- In3K5F14 [P4/mnc]: r2SCAN calculated band gap 5.70 eV
- Ni9MgLa2 [R3m]: r2SCAN calculated band gap 0.00 eV
- CoF3 [P4/mbm]: r2SCAN+U calculated band gap 2.53 eV
- Al3NdPb2O8 [Pn-3m]: r2SCAN (remark: 4f levels left out) calculated band gap 3.36 eV
- MnRb2SeS2 [C2/m]: HSE06 calculated band gap 1.05 eV
- NpPaNa2N4 [P2/m]: HSE06 calculated band gap 2.29 eV
- Sn3Mg4Sr2Ge [P-4m2]: r2SCAN calculated band gap 0.00 eV
- FeLiKCl5 [C2/c]: HSE06 calculated band gap 2.92 eV
- C28H26N2Te2 [P-1]: HSE06 calculated band gap 1.95 eV
- Tb5Mn2O12 [C2/m]: r2SCAN+U (remark: 4f levels left out) calculated band gap 0.00 eV
- FrAlF4·2H2O [C2/c]: r2SCAN calculated band gap 6.98 eV
- C10H22N4S2 [P2_1/c]: HSE06 calculated band gap 5.32 eV